Simulation summary

tetragonal RhTa4 (No. 87) (-3% biaxial strain in the (001) plane) was studied in r2SCAN, where its density of states within about 0.2 eV of the Fermi level equals 0.654 states/eV per atom, its energy relative to the unstrained cell equals 31.00 meV/atom and its mean in-plane stress, positive in tension equals -9.815 GPa.
Within LDA, C18H15IF3NO (P1) is found to have a volume of 9.8 Å³ per atom.
ZnWO4 (P2/c) was studied in PBEsol, where its elastic Debye temperature equals 404.1 K.
Within PBEsol, trigonal Zn3MgTe4 (No. 156) is found to have a lowest optical phonon at the zone centre (negative if imaginary) of 32.05 cm⁻¹.
Within LAK, orthorhombic CoRu3 (No. 25) is found to have a density of states within about 0.2 eV of the Fermi level of 0.926 states/eV per atom, a mean Fermi velocity of 3.846 10⁵ m/s, a spin polarisation near the Fermi level of 2.78 % and a largest spin moment on one atom of 1.858 μB.
Within PBEsol+D3(BJ), tetragonal AgAu2Sb (No. 123) is found to have an energy of formation of 0.16 eV per atom.
Within r2SCAN, cubic AlTaK2O6 (No. 225) is found to have a density of states within about 0.2 eV of the Fermi level of 0.585 states/eV per atom.
trigonal RuPd (No. 164) was studied in LDA, where its volume equals 13.7 Å³ per atom.
Within r2SCAN+SOC, Zr3Ta5N6 (C2/m) is found to have an energy of formation of -1.20 eV per atom.
Within LDA, SrPdCl6 (R-3) is found to have a calculated smallest direct gap of 1.288 eV.
Within PBEsol+DMFT, tetragonal Cr2Ti3C2N3 (No. 107) (on the lattice of Zr3Cr2C2N3) is found to have a largest lasting moment of a d shell in the paramagnet of 3.339 μB and a largest instantaneous moment of a d shell of 3.527 μB.
Within PBEsol, orthorhombic AgCNS (Pnnm) (-2% uniaxial strain along [001]) is found to have a hole mass (harmonic mean over directions) of 0.801 m_e, an energy relative to the unstrained cell of 0.447 meV/atom and a uniaxial stress, positive in tension of -0.289 GPa.
Within HSE06, trigonal NiSrSO6 (No. 149) (+1% biaxial strain in the (0001) plane) is found to have a lattice constant a of 4.724 Å, a lattice constant c of 5.338 Å, a density of 4.417 g/cm³, a mean distance to the nearest neighbour of 1.768 Å, a shortest distance from Ni to its first shell of neighbours of 1.860 Å and a longest distance from Ni to its first shell of neighbours of 1.860 Å.
Within r2SCAN, rhombohedral Zn2Cd2S3Te (No. 160) is found to have a volume of 24.5 Å³ per atom.
monoclinic La4AsP2Se (No. 10) was studied in WC, where its density of states within about 0.2 eV of the Fermi level equals 0.292 states/eV per atom.
tetragonal ZnMn2W (No. 123) was studied in PBEsol, where its lowest optical phonon at the zone centre (negative if imaginary) equals 133.6 cm⁻¹.
monoclinic NaNCO (No. 6) was studied in GW (G0W0@HSE06), where its onset of strong absorption (10 per μm) equals 9.020 eV, its reflectance at 589 nm equals 4.524 %, its refractive index at 589 nm equals 1.540, its extinction coefficient at 589 nm equals 0.000, its refractive index at 193 nm equals 1.704 and its extinction coefficient at 193 nm equals 0.000.
BiTeSe3 (P21/m) (at 1.5 GPa) was studied in r2SCAN, where its calculated band gap equals 0.00 eV.
trigonal CrSeS (No. 156) (on the lattice of VSeS) was studied in rev-vdW-DF2, where its bulk modulus equals 41 GPa.
Within DD-PBE0, monoclinic magnesium dicarbide (No. 12) is found to have a calculated smallest direct gap of 5.369 eV.
Within r2SCAN, NpI3 (P63/m) (remark: not the ground state; doubtful) is found to have a bulk modulus of 20 GPa.
triclinic C8H16N2O8S2 (No. 2) (at 4.5 GPa) was studied in HSE06+D3, where its calculated smallest direct gap equals 4.404 eV.
hexagonal CuCsSe (No. 194) was studied in HSE06, where its onset of strong absorption (10 per μm) equals 2.627 eV, its reflectance at 589 nm equals 19.39 %, its refractive index at 589 nm equals 2.552, its extinction coefficient at 589 nm equals 0.217, its refractive index at 193 nm equals 1.948 and its extinction coefficient at 193 nm equals 1.011.
Within HSE06, Ca3SeO6 (R-3) is found to have a calculated smallest direct gap of 5.330 eV and a hole mass (harmonic mean over directions) of 2.259 m_e.